Simulation summary

| Compound | System | Functional | Remark | Result |
|---|---|---|---|---|
| Si(111), with one H on each top Si atom | etch step (*Si)GeF3 + HF(g) + H2O(g) → *SiH + GeF4(g) + H2O(g) (HF breaking the last Ge-Si back bond, with H2O as the proton's relay), 1.15 nm² cell | rev-vdW-DF2//r²SCAN+rVV10 | r2SCAN+rVV10 missed its lab check on barriers | energy barrier from the adsorbed state 1.93 eV; energy of the TS referenced to the separated reactants 1.03 eV; reverse activation energy from the adsorbed products 1.18 eV |
| α-cristobalite SiO2(101) with 4.9 single silanols per nm² | etch step (*CH2)(*O)2SiF + HF(g) + H2O(g) → (*CH2)(*O)SiF2 + *OH + H2O(g) (HF breaking the Si-O back bond, with H2O as the proton's relay; CH2 in place of one of the site's O neighbours), 1.63 nm² cell | RPBE//r²SCAN+rVV10 | r2SCAN+rVV10 missed its lab check on barriers | activation energy Ea with respect to the adsorbed reactant state 1.87 eV; ΔE‡ measured from the separated reactants 1.08 eV; reverse activation energy relative to the adsorbed products 0.65 eV |
| β-Si3N4(0001) with surface group densities of 6.0 nm⁻² for NH2 and 6.0 nm⁻² for NH | etch step (*N)SiF3 + H2(g) → *NH + SiHF3(g) (H2 breaking the last Si-N back bond; once the site has reacted with 2 HF; the site also has a dative bond), 1.50 nm² slab model | HSE06-D3(BJ)//r²SCAN+rVV10 with a ωB97M-V cluster correction | r2SCAN+rVV10 missed its lab check on barriers; the reference surface relaxed to a lower form | activation energy Ea with respect to the adsorbed reactant state 2.05 eV; ΔE‡ measured from the separated reactants 1.97 eV; reverse activation energy relative to the adsorbed products 1.81 eV |
| otherwise H-covered Si(001)-2×1 | reaction SiH3CH3(g) → SiH3* + CH3* (dissociative adsorption) at the two atoms of one dimer (bare Ge and bare Ge), 2.36 nm² cell | HSE06-D3(BJ)//r²SCAN+rVV10 | r2SCAN+rVV10 missed its lab check on barriers | energy barrier measured from the adsorbed state 1.50 eV; apparent barrier referenced to separated reactants 0.90 eV; activation energy for the back reaction 2.77 eV; overall energy barrier (largest rise from any state to a later one) 1.50 eV |